{"formula": "m-HfO2", "case": "C(O)-H(i), -1 charge state, on the oxygen site with 4 hafnium neighbors between 2.14 and 2.25 Å", "xc": "r2SCAN", "remark": "such values missed their lab check", "initial-state O 1s binding-energy shift from the perfect crystal (one atom 2.5 Å from the defect's centre, the lower in value of 2 sorts there) [eV]": -0.28, "initial-state O 1s binding-energy shift from the perfect crystal (one atom 2.5 Å from the defect's centre, the higher in value of 2 sorts there) [eV]": -0.19, "initial-state O 1s binding-energy shift from the perfect crystal (one atom 2.6 Å from the defect's centre) [eV]": -0.38, "initial-state O 1s binding-energy shift from the perfect crystal (one atom 2.7 Å from the defect's centre) [eV]": -0.23, "initial-state O 1s binding-energy shift from the perfect crystal (one atom 3.0 Å from the defect's centre, the lower in value of 2 sorts there) [eV]": -0.27, "initial-state O 1s binding-energy shift from the perfect crystal (one atom 3.0 Å from the defect's centre, the higher in value of 2 sorts there) [eV]": -0.13}
{"formula": "clean W(110)", "case": "reaction C2H5O* → C2H4O + H* at a full inhibitor layer of ethanol (bound by EtOH → C2H5O* + ½ H2; 6.7 per nm²), 1.48 nm² periodic slab model", "xc": "transition-state theory on optB88-vdW//r2SCAN+rVV10", "remark": "r2SCAN+rVV10 missed its lab check on layers' densities and losses; with estimated vibrations", "log10 of the rate constant of the forward reaction in s⁻¹ (250 °C)": 6.0}